First-principles data

Task: estimate the HSE06 hybrid DFT result for NiAs-type NbS (P63/mmc).
Answer: density of states within about 0.2 eV of the Fermi level 0.531 states/eV per atom and mean Fermi velocity 6.710 10⁵ m/s

Q: What does r2SCAN meta-GGA give for MgHf5 (P-62m) (fixed MgAg5 cell)?
A: The density of states within about 0.2 eV of the Fermi level is 0.725 states/eV per atom.